DFT results

Within TASK, Bi2Se2IBr [Pm] (+0.8% uniaxial strain along [001]) is found to have a computed lowest direct bandgap of 2.604 eV.